compound  symmetry  theory  cell volume per atom [Å³/atom]
Ba2MgTi3O9  P4/mmm  r²SCAN+rVV10  12
Sc6Te2Se  C2/m  r²SCAN+rVV10  23